DFT results

PBEsol gives diffusion of the Si self-interstitial along the coincidence interface of tetragonal MoSi2(110) with Ti(0001) (matched at 4:9 surface cells, rotated by 0.1°, Ti strained by 2.8% and 2.5%) (remark: the same calculation in r2SCAN missed its lab check; an idealized interface; metastable, as the host can rebuild around the defect; the defect probably lies lower away from the interface) a segregation energy from the same defect in bulk MoSi2 (negative if bound) of -4.67 eV.